Calculated properties

- Ge(OH)₃-SiH₃ + ClO⁻ reaction in aqueous solution (Ge–Si bond oxidation, SiGe cluster model), explicit solvation by 3 extra waters, 1 molar etchant, oxidation in more than one elementary step: ωB97M-V/SMD//B3LYP-D4 (remark: this method missed its lab check; only the oxidant's O transfer was searched, and its Cl transfer may be much faster; ωB97M-V's barriers for Ge and SiGe are far above those from measured etch rates) gas-phase electronic part of the Gibbs energy barrier at 25 °C -140.5 kJ/mol, continuum solvation part of the Gibbs energy barrier at 25 °C 95.4 kJ/mol, zero-point part of the Gibbs energy barrier at 25 °C 15.7 kJ/mol, thermal enthalpy part of the Gibbs energy barrier at 25 °C -5.4 kJ/mol, entropic (-TΔS) part of the Gibbs energy barrier at 25 °C 67.0 kJ/mol
- wurtzite AlN (space group P63mc), Si on Al's site next to a vacancy of N, net spin 0 μB at charge -2 and 1 μB at charge -3: DD-r2SCAN + one-dimensional multiphonon theory with HSE06 coupling (remark: one charge is never the lowest (negative U); one vibration describes it poorly; such values missed their lab check badly, and real capture can be far faster) direct multiphonon capture cross-section at 300 K (electron capture at charge -2) 1.3e-19 cm²
- adsorbed WCl₅ on a bare β-Si₃N₄ (0001) surface, associative (non-dissociative) adsorption at 0.67 nm⁻²: r2SCAN+rVV10 (remark: not checked against measurements; partly dissociated, with a bond stretched by over 18%; the surface is metastable, as it has a lower form) adsorption energy (negative if bound) -5.13 eV
- ordered Hf₀.₅Zr₀.₅O₂ (space group Pc), La_Hf–C_O, ordered alloy, lowest-energy configuration for each charge state: r²SCAN (remark: not checked against measurements) relaxation volume (charge -1, Fermi level at the valence band top) 17.2 Å³, relaxation volume (charge -1, Fermi level at the conduction band bottom) 15.2 Å³, slope of the formation energy with tensile biaxial strain in the (001) plane (charge -1, Fermi level at the valence band top) -205 meV/%, slope of the formation energy with tensile strain under uniaxial stress along [100] (charge -1, Fermi level at the valence band top) -86 meV/%
- α-cristobalite SiO₂(101) surface with 4.9 single silanol groups per nm², band of the O-H stretch of hydrogen-bonded OH bonded to Si (one mode per cell) at the reacting site after the step In-O-H* + HfCl4 → In-O-HfCl3* + HCl (earlier: InMe3 binds at O-H and loses Me as CH4, then H2O replaces the grafted group's Me with OH, releasing CH4 (twice)), cell area 1.6 nm²: GGA-PBEsol (remark: another conformer than in r2SCAN+rVV10; the product may have lower forms) mean length of the stretching bonds 1.015 Å
- iridium (space group Fm-3m), step kink (step edge ∥ [1-10]) on the (110) surface, derived from the unreconstructed high-index (10 11 -2) face with one kink every 10.8 Å and 10.1 Å wide terraces: GGA-PBEsol (remark: the same calculation in r2SCAN+rVV10 missed its lab check; not converged with the slab's thickness or the k-mesh) mean distance between thermal kinks (estimated at 25 °C for independent kinks) 220000 nm, mean distance between thermal kinks (estimated at 200 °C for independent kinks) 1100 nm, mean distance between thermal kinks (estimated at 400 °C for independent kinks) 76 nm
- a-GaZnO (Ga:Zn = 2:1), Zn atom (bonded to 6 O; 3.43 Å from the defect) at an O vacancy holding two H (charge +2; as one H on metal and a hydroxyl; the missing O was bonded to 2 Ga and 2 Zn; nearest metals Ga at 1.7 Å, Ga at 2.3 Å, Zn at 2.4 Å, Zn at 2.5 Å and Ga at 3.5 Å): HSE06 on r2SCAN geometries (remark: such values missed their lab check; a learned potential made the glass) quadrupole coupling C_Q of ⁶⁷Zn 18.8 MHz
- short-circuited Rh(111)/Hf₀.₅Zr₀.₅O₂(111)/Rh(111) capacitor with the film in the ferroelectric Pca2_1 phase, 6 cation planes thick, ordered alloy, fcc Rh strained to fit the film, abrupt single-domain model, polarization counted from cubic fluorite, with 1/2 O removed and 1/2 N added for each outermost cation at its top interface, polarized toward the top interface: PBEsol with a finer k-mesh on r2SCAN+rVV10 geometries (remark: the same calculation in HSE06 missed its lab check) electron barrier (interface that the polarization points away from) 1.74 eV, electron barrier (interface that the polarization points toward) 1.50 eV, hole barrier (interface that the polarization points away from) 2.28 eV, hole barrier (interface that the polarization points toward) 2.53 eV
- BAs:O (F-43m, N_O = 5.7×10²⁰ cm⁻³, 1.56% of As sites), periodic neutral dopants on C2v sites, pristine r2SCAN cell, no SOC: TASK on r2SCAN geometries (remark: not checked against measurements; another form is close in energy, and other methods may prefer it) share of the conduction band edge on O 0.9 %, spin splitting of the conduction band edge (minority minus majority) -0.176 eV
- clean (-111) facet of m-ZrO₂, ligand transfer O* + BF3 → O-BF2* + F*, which hands F to a top Zr atom (originally bonded to 6 O), 1.33 nm² surface cell: rev-vdW-DF2//r2SCAN+rVV10 (remark: not checked against measurements; a higher saddle may lie on the way; the ligand ends on another atom; the saddle covers only a later part of the step) activation barrier (from the adsorbed state) 0.22 eV, transition-state energy (relative to the separated reactants) -1.88 eV
- bare a-Al₂O₃ surface, intact adsorbed ZrCl4, adsorbed at an areal density of 0.90/nm²: r2SCAN on r2SCAN+rVV10 geometries (remark: one small patch, and a learned potential made the glass; at best metastable, as a reacted form is lower) shift of the vacuum level by the adsorbate (relative to the adsorbate-free surface) 0.52 eV
- amorphous phase of In-Ga-Zn-O with 1:3:2 cation stoichiometry, O atom (neighbours Ga at 1.84 Å (which has 4 O), Ga at 1.90 Å (5 O), In at 2.11 Å (5 O); 2.9 Å from the defect) at an O vacancy (charge +2; the missing O was bonded to 2 Ga and 1 Zn; nearest metals Ga at 1.9 Å, Zn at 2.6 Å, Ga at 2.6 Å, Ga at 3.3 Å and Zn at 3.4 Å), 1 eV smearing, energy calibration from the experimental ZnO peak position: r2SCAN with half a core hole (remark: such values missed their lab check; a learned potential made the glass) onset of the O K-edge absorption (where the cross-section reaches 0.25 Mb) 532.20 eV, centroid of the O K-edge absorption (over 528 to 548 eV) 538.97 eV, peak energy of the O K-edge absorption (1st of 5 peaks) 534.0 eV, peak energy of the O K-edge absorption (2nd of 5 peaks) 536.7 eV, peak energy of the O K-edge absorption (3rd of 5 peaks) 539.6 eV, peak energy of the O K-edge absorption (4th of 5 peaks) 542.1 eV
- interstitial O at the Σ5 (310)[001] symmetric tilt grain boundary in diamond-cubic Si, q = 0, areal solute density of 1 per 0.94 nm²: r²SCAN (remark: not checked against measurements) segregation energy from an interstitial site in bulk Si (negative if bound) (most stable site) -0.58 eV
- argutite (germanium dioxide), v_O–F_O, charge 0, spin 1/2, about C2v symmetry, nucleus: O with 3 Ge at 1.88 to 1.89 Å, 4.37 Å from the atom with the most spin, mean of 4 alike: PBEsol on HSE06 geometries isotropic ¹⁷O hyperfine coupling a -9.72 MHz, axial ¹⁷O hyperfine coupling b (A∥ = a + 2b) -0.93 MHz, quadrupole coupling eQVzz/h of ¹⁷O 7.62 MHz, net spin on the atom (in its Voronoi cell) 0.006 electrons
- amorphous InGaZnO₄ surface carrying 6.9 × 10¹⁴ OH/cm², band of the antisymmetric deformation of CH3 bonded to Si (4 modes per cell) at the reacting site after the step O-H* + O-SiMe2(NMe2)* → (O)2SiMe2* + HNMe2 (earlier: SiMe2(NMe2)2 binds at O-H and loses NMe2 as HNMe2), cell area 1.2 nm²: GGA-PBEsol (remark: such values missed their lab check in r2SCAN+rVV10; one small patch, and a learned potential made the glass; the product may have lower forms) harmonic wavenumber (intensity-weighted mean) 1383 cm-1
- the gas-phase protolysis IrF6 + CH3CH2OH → Ir(CH3CH2O)F5 + HF: PW6B95-D3(BJ)//ωB97X-D3(BJ) (remark: the same calculation in ωB97M-V missed its lab check on transition metals' reaction enthalpies; strong spin-orbit coupling is left out) reaction enthalpy at 298 K -74.3 kJ/mol
- clean (0001) surface of ruthenium, C atom (in C6H7; bonded to H and 2 C, and to Ru of the surface; one of 4 alike) of reacted Pt(MeCp)Me3 (split into C2H6Pt (on Ru), C6H7 (on Ru) and CH3 (on Ru)), adsorbed at an areal density of 0.99/nm²: RPBE ΔSCF on r2SCAN+rVV10 geometries (remark: not checked against measurements; other products may be lower) core-level C 1s binding-energy shift (relative to C bonded to H, 2 C and Pt in gaseous Pt(MeCp)Me3, a mean over 4 such atoms, after adding the adsorbate-free surface's work function) -1.15 eV
- α-calcium fluoride, Mgᵢ, most stable configuration on the diffusion path: HSE (remark: a rival form or path lies close; not checked against measurements) relaxation volume (charge +2, Fermi level at the valence band top) 18.9 Å³, relaxation volume (charge +2, Fermi level at the conduction band bottom) 43.2 Å³
- C-type yttrium oxide, v_Y–N_O, charge -1, spin 1/2, on the Y site with 6 O at a mean 2.28 Å, about C1 symmetry, nucleus: Y with 5 O at 2.25 to 2.30 Å and 1 N at 2.41 Å, 2.41 Å from the atom with the most spin: PBEsol on HSE06 geometries (remark: this charge is never the stable one; the isotropic part lacks core polarization) isotropic ⁸⁹Y hyperfine coupling a 4.88 MHz, axial ⁸⁹Y hyperfine coupling b (A∥ = a + 2b) -0.68 MHz
- gas-phase oxidative addition Ir(C2H4)Cp + N2H4 → Ir(C2H4)(NH2)2Cp: PW6B95-D3(BJ)//ωB97X-D3(BJ) (remark: the same calculation in ωB97M-V missed its lab check on transition metals' reaction enthalpies) reaction enthalpy at 298 K -152.1 kJ/mol
- a-GaZnO (Ga:Zn = 1:5), O atom (bonded to 4 Zn; 3.16 Å from the defect) at an O vacancy holding one H (charge -1; as H on metal; the missing O was bonded to 1 Ga and 3 Zn; nearest metals Ga at 1.6 Å, Zn at 1.8 Å, Zn at 2.1 Å, Zn at 2.7 Å and Ga at 3.2 Å): LAK on r2SCAN geometries (remark: such values missed their lab check; a learned potential made the glass; metals trap two of the electrons, and in HSE06 such forms are almost never as stable as charge +1) quadrupole coupling C_Q of ¹⁷O 4.49 MHz
- Mg dopant on the Hf site at the 180° (100) domain wall in orthorhombic Pca2_1 HfO₂, tetragonal mode preserved across the wall, polar layers in registry, charge state -2, defect at (0, 0, 0) in the nonpolar parent cell, one defect per 51 Å² of wall: r2SCAN+rVV10 (remark: not checked against measurements; the fixed cell favours places midway through a step; uncorrected for its images' field, which can attract the wall) binding energy to the wall (positive if they attract) 0.020 eV
- molybdenum (space group Im-3m), decohesion at a (100) layer of silicon atoms substituting for molybdenum, Si areal density 2.52 nm⁻², i.e. 1 per 4 in-plane primitive cells, uncharged cell, interlayer spacing 1.58 Å at the cut: r²SCAN (remark: not checked against measurements; r2SCAN probably overstates the clean faces' magnetism) change in the rigid work of separation per Si atom (from the pure crystal's) -1.55 eV, peak traction (in rigid separation) 40.9 GPa, relative change in the peak traction (from the pure crystal's) -4.5 %
- aqueous-phase Si–Cl bond cleavage by H2O in a Si(SiH₃)₃–Cl cluster representing silicon after halogen etching, +2 explicit H2O, pure H2O, associative: LC-ωPBE-D3(BJ)/SMD//B3LYP-D4 (remark: this method missed its lab check) Gibbs energy of the reactant complex relative to the separated reactants (25 °C) 25.2 kJ/mol, Gibbs energy of the intermediate relative to the separated reactants (adduct, 25 °C) 21.2 kJ/mol, Gibbs energy of the second transition state relative to the separated reactants (Si-Cl breaks and H transfer, 25 °C) 33.1 kJ/mol, Gibbs energy of the product complex relative to the separated reactants (25 °C) 26.8 kJ/mol